First-principles data

amorphous phase of InGaZnO₄ (270 K/ps quench), Ga atom (bonded to 5 O at 1.88 to 1.99 Å), undefected host, quenched structure no. 4 by r2SCAN with semicore states (remark: such values missed their lab check; a learned potential made the glass) → ⁷¹Ga quadrupolar coupling constant C_Q 10.3 MHz
amorphous GaZnO_x (Ga/Zn = 5/1), Ga atom (bonded to 5 O; 3.97 Å from the defect) at interstitial H (charge +1; as a hydroxyl; nearest metals Zn at 2.4 Å, Ga at 2.6 Å, Ga at 2.6 Å, Zn at 2.8 Å and Zn at 2.8 Å) by LAK on r2SCAN geometries (remark: such values missed their lab check; a learned potential made the glass) → ⁷¹Ga quadrupolar coupling constant C_Q 23.3 MHz